Compound  Space group  System  Functional  Remark  Result
LaNi2Mg  R-3m  on the lattice of LaNi2In  r2SCAN  -  nearest-neighbor distance averaged over all atoms 2.624 Å; average nearest-neighbor distance at the 6-coordinate Mg site 2.595 Å
monoclinic Sc2GeS4  C2/m, No. 12  -  mTASK  -  calculated electronic band gap 0.99 eV
hexagonal Hf4CuGeC2  P-6m2, No. 187  -  r2SCAN  -  crystal density 11.63 g/cm³; nearest-neighbor distance averaged over all atoms 2.408 Å; unit-cell parameter a 3.278 Å; c-axis lattice parameter 13.41 Å; average nearest-neighbor distance at the 12-coordinate Cu site 3.030 Å
monoclinic As2OSe2  C2/m, No. 12  -  r²SCAN+D3(BJ)  doubtful  conduction-band effective mass 0.64 mₑ
La2Rh2Ag  P2/m  -  HSE06  -  K_0 76 GPa
tetragonal LiRb2N  P-4m2, No. 115  -  r2SCAN  -  density of states within about 0.4 eV of the Fermi energy 0.590 states/eV per atom
LiScRhP  F-43m  -  PBEsol  -  hole effective mass (harmonic mean over directions) 0.361 mₑ; G_Hill 57.57 GPa; VRH Young's modulus 151.5 GPa; elastic stiffness c11 181.5 GPa; elastic stiffness c12 114.5 GPa
tetragonal YRhBC  P4/nmm, No. 129  -  PET-OMat-S (machine-learned potential)  -  K_0 164 GPa
MgNb2Ir3  P4/mmm  -  r2SCAN  -  unit-cell parameter a 2.952 Å; c-axis lattice parameter 10.77 Å; crystal density 13.92 g/cm³; nearest-neighbor distance averaged over all atoms 2.728 Å
Al2SnTe  I-42d  -  r2SCAN  -  calculated E_g^dir 1.486 eV
triclinic Mg2Au4Se5S3  P1, No. 1  -  PET-OMat-S (machine-learned potential)  -  G_Hill 21.93 GPa; VRH Young's modulus 57.51 GPa; highest Gamma-point phonon wavenumber of the calculated cell 334.5 cm-1; ΔE_mix vs. I41/a MgAu2Se4 and I41/a MgAu2S4 2.212 meV/atom; ν_H 0.311; aggregate compressional wave velocity V_P 3.326 km s⁻¹
orthorhombic Zn3Se2Te  Pmm2, No. 25  -  Stillinger-Weber (force field)  -  G_Hill 32.30 GPa; VRH Young's modulus 84.60 GPa; ν_H 0.309; aggregate compressional wave velocity V_P 4.661 km s⁻¹; transverse elastic wave velocity in the polycrystal 2.448 km s⁻¹; elastic Debye temperature θ_D 279.8 K
orthorhombic NiSi  Pmmn, No. 59  with the lattice vectors of NiAl  PBEsol  -  lowest zone-center optical phonon frequency (negative if imaginary) 133.9 cm-1; λ_ep 0.178; electronic MFP λ_e (T = 300 K) 14.28 nm
hexagonal TaAl  P63/mmc, No. 194  -  PBEsol  -  V/N 16.9 Å3/atom
orthorhombic CsMgZn3Sb3  Pmm2, No. 25  with the lattice vectors of CsMgZn3As3  MACE-MPA-0 (machine-learned potential)  without LO-TO splitting  top zone-centre optical mode 286 cm-1
cubic CaLaCuGa  F-43m, No. 216  -  vdW-DF-C09  without LO-TO splitting  top zone-centre optical mode 184 cm-1
ZrTiTa2Mo6  Amm2  -1.5% biaxial strain in the (001) plane, other dimensions held  PBEsol  -  density of states within about 0.2 eV of the Fermi energy 0.797 states/eV per atom; strain energy 11.17 meV/atom; half-trace of the in-plane stress tensor (compression negative) -7.730 GPa
orthorhombic NbTa2Mo3  Cmm2, No. 35  -  SevenNet-l3i5 (machine-learned potential)  -  V/N 17.0 Å3/atom
cubic V4Co4SiGe3  P-43m, No. 215  8 GPa  HSE06  -  V/N 12.8 Å3/atom
Ag4BC  P4/mmm  -  PET-OMat-S (machine-learned potential)  without LO-TO splitting  top zone-centre optical mode 294 cm-1
trigonal Mg2Hg2SSe3  P3m1, No. 156  with the lattice vectors of Cd2Hg2SSe3  r2SCAN  -  lowest zone-center optical phonon frequency (negative if imaginary) 22.61 cm-1
trigonal Bi4As2S3  P-3m1, No. 164  -  sX-LDA  -  calculated E_g^dir 0.836 eV; hole effective mass (harmonic mean over directions) 0.247 mₑ
orthorhombic Ti3WPd2  Cmmm, No. 65  -  PBEsol  -  calculated electronic band gap 0.00 eV
tetragonal MgZnSn2As4  I-4, No. 82  -  MACE-MPA-0 (machine-learned potential)  -  K_0 56 GPa